Cd6Te5Se (P31m, No. 157), (0001) biaxial strain, ε = +1.6%
functional: SevenNet-l3i5 (machine-learned potential)
strain energy per atom: 3.447 meV per atom
mean in-plane stress σ_∥ (positive = tensile): 0.960 GPa

PtNi3GeSi3 (Pm, No. 6), uniaxial strain ∥ [100]: +3%
functional: DFT (PBEsol)
remark: doubtful
strain energy per atom: 6.664 meV per atom

CdSiSeTe2, sheet, +0.5% uniaxial strain in its plane, at right angles to a shortest lattice vector
functional: MACE-MPA-0 (machine-learned potential)
strain energy per atom: -3.195 meV per atom
in-plane uniaxial stress (+ tensile, − compressive): -1.798 N/m

WMoS2Se2 (P3m1, No. 156), uniaxial strain ∥ [11-20]: -2%
functional: PET-OMat-S+D3(BJ) (machine-learned potential)
strain energy per atom: 4.620 meV per atom
σ_uniaxial (tensile > 0): -4.069 GPa

Zn4S3Se (P3m1), -1% biaxial strain in the (0001) plane
functional: Stillinger-Weber (force field)
strain energy per atom: 1.624 meV per atom
mean in-plane stress σ_∥ (positive = tensile): -1.281 GPa

MgNiTi2O6 (R3, No. 146), (0001) biaxial strain, ε = +1%
functional: SevenNet-l3i5+D3(BJ) (machine-learned potential)
strain energy per atom: 2.285 meV per atom
mean in-plane stress σ_∥ (positive = tensile): 3.562 GPa

Li2SrSiO4 (lithium strontium orthosilicate) (P3121, No. 152), strained +1.12% in shear between [11-20] and [1-100]
functional: PET-OMat-S+D3(BJ) (machine-learned potential)
strain energy per atom: 0.252 meV per atom
shearing stress (τ): 0.639 GPa

ZrO2 (zirconium(IV) oxide) (P42/nmc, No. 137), uniaxial strain ∥ [001]: -0.5%
functional: PET-MAD-S 1.6 (machine-learned potential)
strain energy per atom: 0.256 meV per atom
σ_uniaxial (tensile > 0): -1.442 GPa

AgNbO3 (silver metaniobate) (Cmcm, No. 63), uniaxial strain ∥ [001]: -1%
functional: PET-OMAD-S (machine-learned potential)
strain energy per atom: 1.096 meV per atom
σ_uniaxial (tensile > 0): -3.002 GPa

Ga2AlN2As (P3m1), +3.6% uniaxial strain along [11-20], other dimensions held
functional: MACE-MPA-0 (machine-learned potential)
strain energy per atom: 8.079 meV per atom
σ_uniaxial (tensile > 0): 4.929 GPa

Li2TaNbO6 (R-3, No. 148), (0001) biaxial strain, ε = -1%
functional: PET-OMat-S (machine-learned potential)
strain energy per atom: 1.629 meV per atom
mean in-plane stress σ_∥ (positive = tensile): -2.462 GPa

SnSiSSe3, sheet, -1.2% biaxial strain in its plane
functional: MACE-MPA-0 (machine-learned potential)
strain energy per atom: 3.624 meV per atom
average in-plane stress (tensile positive): -1.309 N/m

AgIn (P-6m2, No. 187), (0001) biaxial strain, ε = +4.5%
functional: DFT (PBEsol)
remark: doubtful
strain energy per atom: 21.18 meV per atom

Ba2SnPbO6 (Fm-3m, No. 225), (110) biaxial strain, ε = -1.6%
functional: CHGNet 0.3.0 (machine-learned potential)
strain energy per atom: 4.620 meV per atom
mean in-plane stress σ_∥ (positive = tensile): -3.050 GPa

MnFe3Ni12 (P4/mmm, No. 123), (001) biaxial strain, ε = +0.8%
functional: SevenNet-0 (machine-learned potential)
strain energy per atom: 0.783 meV per atom
mean in-plane stress σ_∥ (positive = tensile): 1.392 GPa

LaYCo4P4 (C2/m, No. 12), (001) biaxial strain, ε = +1%
functional: SevenNet-0 (machine-learned potential)
strain energy per atom: 1.714 meV per atom
mean in-plane stress σ_∥ (positive = tensile): 1.837 GPa